Simulation summary

Within DFT-r2SCAN, Al₁₀Fe₂₁Ta₉ (P4/m, No. 83) (remark: the magnetic order is undecided) is found to have a magnetic moment per atom of 0.07 μB per atom. Within r2SCAN+U, BiCu2O4 (C2/c) is found to have a calculated minimum direct energy gap of 0.53 eV. Within r2SCAN+rVV10, In₈Si₂SnTe₁₉Tl₄ (C2, No. 5) is found to have a bulk modulus B_0 of 19 GPa. Within DFT-r2SCAN, HgMg₂Pt (Fm-3m, No. 225) is found to have a magnetic moment per atom of 0.00 μB per atom. a (010)-oriented BiSe₄Y₂ surface (Imma, No. 74) was studied in DFT-r2SCAN, where its surface energy σ equals 0.32 J/m^2. AlNbO₃ (Pmn2₁, No. 31) (temperature: 300) was studied in Boltzmann equation in PET-MAD, on a structure that the potential relaxed and DFT didn't, where its κ_C/(κ_P + κ_C) at 300 K (phonon BTE, ML potential) equals 0.36 %, its four-phonon scattering fraction for heat-carrying phonons at 300 K (BTE, MLIP) equals 1.9 %, its κ-weighted median phonon MFP (MLIP, BTE, 300 K) equals 51.1 nm, its 300 K lattice thermal conductivity (LTC) along a from the Peierls–Boltzmann equation using a machine-learned potential equals 66.13 W m⁻¹ K⁻¹, its lattice thermal conductivity along the b axis at 300 K from the Boltzmann transport equation with a machine-learning potential equals 7.59 W m⁻¹ K⁻¹ and its c-axis κ_lat at 300 K from Boltzmann transport with a machine-learned force field equals 48.98 W m⁻¹ K⁻¹. SrCaGe3 (Pnma) was studied in DFT-PBEsol, where its ΔH_f equals -0.51 eV/atom. Dy₂O₇Pb₂ (Fd-3m, No. 227) was studied in HSE06 with spin-orbit coupling where it matters, averaged at 300 K (remark: without spin-orbit coupling), where its HSE06 mean hole effective mass m_h* equals 2.22 m₀. NV₃ (P6₃22, No. 182) was studied in DFT-r2SCAN, where its volume per atom equals 11.4 Å3/atom. CsSbTe₄ (P2₁/c, No. 14) was studied in r2SCAN+rVV10, where its magnetic moment per atom equals 0.00 μB per atom. ErRu₂Ta (Fm-3m, No. 225) was studied in DFT-r2SCAN, where its volume per atom equals 16.9 Å3/atom. Br₃Cl₁₆LiRb₄Sn₈Te (P1, No. 1) was studied in HSEsol, of the electrons alone, at long wavelengths, where its birefringence equals 0.210 and its index of refraction (n) equals 1.955. LaYN2 (R-3m) was studied in DFT-HSE06, where its calculated E_g equals 1.03 eV. a (102)-oriented Ir₅Li₃NiZn surface (Amm2, No. 38) (nonmagnetic calculation) was studied in DFT-r2SCAN, where its surface energy σ equals 1.51 J/m^2. Within DFT-r2SCAN, Ba₄Nb₄O₂₄Pb₃Ti₄ (R-3m, No. 166) (remark: the magnetic order is undecided) is found to have a highest magnetic moment on any atom of 0.10 μ_B, a magnetic polarization J of 0.00 T, a magnitude of the spin polarization at the Fermi level of 18 % and a min(E_non-FM) − E_FM of 0.0 meV per magnetic atom. Within HSE06+D3, As4S5 (P21/m) is found to have a ΔH_f of -0.13 eV/atom. CaCo5O10 (Cc) was studied in r2SCAN+U, where its bulk modulus B_0 equals 70 GPa. CuBe2CrO4 (P-3m1) was studied in r2SCAN+U, where its bulk modulus B_0 equals 191 GPa. B₂InMg₂ (R-3m, No. 166) was studied in r2SCAN+rVV10, where its bulk modulus B_0 equals 92 GPa. BaO₉Si₃Zr (P-6c2, No. 188) was studied in DFT-r2SCAN, where its magnetic moment per atom equals 0.00 μB per atom. Within DFT-r2SCAN, CsO₆SbTe (Imma, No. 74) is found to have a ΔH_f of -1.53 eV/atom. CuOTl (C2/c, No. 15) was studied in r2SCAN+U, where its ΔH_f equals -0.62 eV/atom. Within DFT-PBEsol, Ta₁₁Ti₄ (C2/m, No. 12) is found to have a modulus of elasticity in shear of 51 GPa and a Young's modulus of 141 GPa. O₄SnZr (Pc, No. 7) was studied in DFT-r2SCAN, where its κ_ph,a (300 K, r2SCAN BTE) equals 8.60 W m⁻¹ K⁻¹, its b-axis lattice thermal conductivity at 300 K from the Boltzmann transport equation with r2SCAN equals 8.94 W m⁻¹ K⁻¹, its κ_ph ∥ c (300 K, BTE, r2SCAN) equals 6.24 W m⁻¹ K⁻¹, its mean free path above which phonons carry half of the heat at 300 K (Boltzmann transport, r²SCAN) equals 38.8 nm, its r2SCAN-BTE orientationally averaged lattice thermal conductivity at 300 K in the isotopically pure limit equals 8.00 W m⁻¹ K⁻¹ and its four-phonon scattering rate of heat-carrying phonons normalized to their total rate at 300 K (Boltzmann equation, r2SCAN functional) equals 3.4 %.